{"formula": "Ca9Sn3O2", "sg": "P-3m1", "xc": "r²SCAN", "energy of formation [eV/atom]": -1.44}
{"formula": "Au4Ga3Sn3", "sg": "P3m1", "xc": "r²SCAN", "energy of formation [eV/atom]": -0.16}
{"formula": "radium nickel neptunium oxide (Ra₂NiNpO₆)", "sg": "#225", "xc": "r²SCAN+U", "energy of formation [eV/atom]": -2.78}
{"formula": "Ga₂GePo", "sg": "#122", "xc": "r²SCAN+rVV10", "energy of formation [eV/atom]": -0.12}
{"formula": "Ba2SrNbO6", "sg": "C2/m", "xc": "r²SCAN", "energy of formation [eV/atom]": -2.91}
{"formula": "Zr4BiSbP2", "sg": "P-6m2", "xc": "r²SCAN", "energy of formation [eV/atom]": -1.21}
{"formula": "sodium ruthenium fluoride (NaRuF₅)", "sg": "#15", "xc": "r²SCAN", "energy of formation [eV/atom]": -2.32}
{"formula": "LaPdAgSn₂ intermetallic", "sg": "#119", "xc": "r²SCAN", "energy of formation [eV/atom]": -0.64}